Crystal, Symmetry, Functional, Result
Er11In6Ge4, I4/mmm, r²SCAN, mean Bader basin volume V_Bader of Er 18.2 Å³; mean Bader basin volume V_Bader of In 31.7 Å³; mean Bader basin volume V_Bader of Ge 32.2 Å³
Ca3Co2Cu2As4, P-3m1, r²SCAN, mean Bader basin volume V_Bader of Ca 13.6 Å³; mean Bader basin volume V_Bader of Co 14.8 Å³; mean Bader basin volume V_Bader of Cu 17.0 Å³; mean Bader basin volume V_Bader of As 27.2 Å³
VW4Mo3, Immm, r²SCAN, mean Bader basin volume V_Bader of V 10.4 Å³; mean Bader basin volume V_Bader of W 16.7 Å³; mean Bader basin volume V_Bader of Mo 15.5 Å³
NaNpP2O7, C2, r2SCAN+U, mean Bader basin volume V_Bader of Na 9.6 Å³; mean Bader basin volume V_Bader of Np 19.8 Å³; mean Bader basin volume V_Bader of P 2.8 Å³; mean Bader basin volume V_Bader of O 17.0 Å³